Simulation summary

Compound & Case & Method & Remark & Effect of solute on work of separation, per solute atom, Rice-Wang (positive = cohesion-enhancing, negative = embrittling), ground-state solute site on either fracture surface [eV] & Change in work of separation per unit area (solute at its most stable site on either fracture surface) [J/m2] \\
\hline
Ge segregated at the Σ5 (210)[001] symmetric tilt grain boundary in fcc Ir & one solute atom per 0.83 nm² & r2SCAN & only its sign was checked against measurements; the fracture surfaces are metastable & -1.44 & -0.28 \\